With r2SCAN+rVV10, we obtain for amorphous As37Se63 (remark: a learned potential made the glass; its conductivities tend to be high) a Cahill-Pohl lower limit to the thermal conductivity at room temperature of 0.25 W/m·K, a glass-limit thermal conductivity from Cahill's formula for T ≫ Θ_D of 0.25 W/m·K, a longitudinal acoustic velocity of 2.13 km s⁻¹ and a transverse sound velocity of 1.11 km s⁻¹.
With r2SCAN+rVV10, we obtain for amorphous Si–B (60 at.% Si and 40 at.% B, 1.956 g/cc) (remark: a learned potential made the glass) a Cahill-Pohl lower limit to the thermal conductivity at room temperature of 1.1 W/m·K, a glass-limit thermal conductivity from Cahill's formula for T ≫ Θ_D of 1.4 W/m·K, a longitudinal acoustic velocity of 7.71 km s⁻¹ and a transverse sound velocity of 4.79 km s⁻¹.
Calculations on amorphous Ga26S74 with r2SCAN+rVV10 (remark: a learned potential made the glass; its conductivities tend to be high) yield a Cahill-Pohl lower limit to the thermal conductivity at room temperature of 0.42 W/m·K, a glass-limit thermal conductivity from Cahill's formula for T ≫ Θ_D of 0.43 W/m·K, a longitudinal acoustic velocity of 3.06 km s⁻¹ and a transverse sound velocity of 1.74 km s⁻¹.
With r2SCAN+rVV10, we obtain for amorphous Si0.78La0.22OxNy (N/(N+O) = 0.16) (remark: a learned potential made the glass) a Cahill-Pohl lower limit to the thermal conductivity at room temperature of 1.0 W/m·K, a glass-limit thermal conductivity from Cahill's formula for T ≫ Θ_D of 1.1 W/m·K, a longitudinal acoustic velocity of 5.58 km s⁻¹ and a transverse sound velocity of 3.11 km s⁻¹.